Calculated properties

[r2SCAN] amorphous ternary oxide containing indium and gallium in a mole ratio of 3 to 1, In atom (bonded to 6 O; 3.98 Å from the defect) at interstitial H (charge -1; as H on metal; nearest metals Ga at 1.6 Å, Ga at 2.9 Å, In at 2.9 Å, In at 3.0 Å and Ga at 3.2 Å) (remark: not checked against measurements; a learned potential made the glass; usually not the lowest form at this charge; without the cell's charged background, about 0.2 eV higher per unit of positive charge; with the core hole its sign may differ): initial-state In 1s binding-energy shift (relative to its element's mean in the defect-free film) = -0.45 eV, initial-state In 1s binding-energy shift (relative to the same atom without the defect) = -0.03 eV
[r2SCAN] amorphous In-Ga-Zn oxide (In:Ga:Zn = 3:2:1), In atom (bonded to 4 O and 1 H; to 5 O without the defect; 2.07 Å from the defect) at an O vacancy holding two H (charge 0; as two H on metals; the missing O was bonded to 1 In, 1 Ga and 1 Zn; nearest metals Ga at 1.8 Å, Zn at 1.9 Å, In at 2.2 Å, Ga at 3.2 Å and Ga at 3.5 Å) (remark: not checked against measurements; a learned potential made the glass; with the core hole its sign may differ): initial-state In 1s binding-energy shift (relative to its element's mean in the defect-free film) = 0.23 eV, initial-state In 1s binding-energy shift (relative to the same atom without the defect) = 0.39 eV
[r2SCAN] amorphous In-Ga-Zn-O (In:Ga:Zn = 2:1:2), In atom (bonded to 5 O; to 6 O without the defect; 2.25 Å from the defect) at an O vacancy holding two H (charge +2; as one H on metal and a hydroxyl; the missing O was bonded to 3 In and 1 Zn; nearest metals Zn at 1.9 Å, In at 2.1 Å, In at 2.2 Å, Ga at 3.7 Å and In at 3.8 Å) (remark: not checked against measurements; a learned potential made the glass; without the cell's charged background, about 0.2 eV higher per unit of positive charge; with the core hole its sign may differ): initial-state In 1s binding-energy shift (relative to its element's mean in the defect-free film) = 0.11 eV, initial-state In 1s binding-energy shift (relative to the same atom without the defect) = 0.42 eV
[r2SCAN] amorphous ternary oxide containing indium and gallium in a mole ratio of 2 to 1, In atom (bonded to 6 O; 3.63 Å from the defect) at interstitial H (charge +1; as a hydroxyl; nearest metals In at 2.5 Å, In at 2.6 Å, Ga at 2.6 Å, In at 3.0 Å and In at 3.3 Å) (remark: not checked against measurements; a learned potential made the glass; without the cell's charged background, about 0.2 eV higher per unit of positive charge; with the core hole its sign may differ): initial-state In 1s binding-energy shift (relative to its element's mean in the defect-free film) = -0.09 eV, initial-state In 1s binding-energy shift (relative to the same atom without the defect) = 0.00 eV
[r2SCAN] amorphous In-Zn oxide (In:Zn = 2:1), In atom (bonded to 5 O; 3.87 Å from the defect) at an O vacancy with one H 3.7 Å away (charge -1; as H on metal; the missing O was bonded to 1 In and 2 Zn; the metals nearest to the vacant site are Zn at 1.7 Å, In at 1.8 Å, Zn at 1.8 Å, Zn at 3.0 Å and In at 3.4 Å) (remark: not checked against measurements; a learned potential made the glass; it may ionize in a larger cell; metals trap two of the electrons, and in HSE06 such forms are almost never as stable as charge +1; without the cell's charged background, about 0.2 eV higher per unit of positive charge; with the core hole its sign may differ): initial-state In 1s binding-energy shift (relative to its element's mean in the defect-free film) = 0.31 eV, initial-state In 1s binding-energy shift (relative to the same atom without the defect) = -0.06 eV
[r2SCAN] amorphous In-Zn oxide (In:Zn = 1:2), In atom (bonded to 6 O; 3.89 Å from the defect) at an O vacancy (charge 0; the missing O was bonded to 2 In and 2 Zn; nearest metals In at 1.7 Å, Zn at 2.1 Å, Zn at 2.4 Å, In at 2.6 Å and Zn at 3.2 Å) (remark: not checked against measurements; a learned potential made the glass; it may ionize in a larger cell; with the core hole its sign may differ): initial-state In 1s binding-energy shift (relative to its element's mean in the defect-free film) = 0.07 eV, initial-state In 1s binding-energy shift (relative to the same atom without the defect) = 0.09 eV
[r2SCAN] In2O3 in the amorphous state, In atom (bonded to 5 O; 3.65 Å from the defect) at two interstitial H from a split H2 (charge 0; as one H on metal and a hydroxyl; the metals nearest to either H are In at 1.7 Å, In at 2.7 Å, In at 2.8 Å, In at 2.9 Å and In at 3.2 Å) (remark: not checked against measurements; a learned potential made the glass; includes a lasting rearrangement of the glass; with the core hole its sign may differ): initial-state In 1s binding-energy shift (relative to its element's mean in the defect-free film) = 0.16 eV, initial-state In 1s binding-energy shift (relative to the same atom without the defect) = 0.02 eV
[r2SCAN] a-InGaZnO4 obtained at a quenching rate of 270 K ps⁻¹, In atom (bonded to 6 O; 2.79 Å from the defect) at an O vacancy (charge +2; the missing O was bonded to 1 In and 2 Ga; nearest metals Ga at 2.0 Å, In at 2.1 Å, In at 2.8 Å, Ga at 3.0 Å and Ga at 3.1 Å) (remark: not checked against measurements; a learned potential made the glass; without the cell's charged background, about 0.2 eV higher per unit of positive charge; with the core hole its sign may differ): initial-state In 1s binding-energy shift (relative to its element's mean in the defect-free film) = 0.49 eV, initial-state In 1s binding-energy shift (relative to the same atom without the defect) = 0.01 eV